DFT results

r2SCAN run on cubic Al in Fm-3m, cleavage along a (111) plane doped with Mn at Al sites, Γ_Mn = 3.63 nm⁻² (1 per 4 primitive 2D cells), cell charge q = 0, cleavage between atomic planes spaced by 2.30 Å, pre-cleavage state with Mn in the host (remark: estimated from the stress that remains) finished: sheet-normal dilatation = -0.02 Å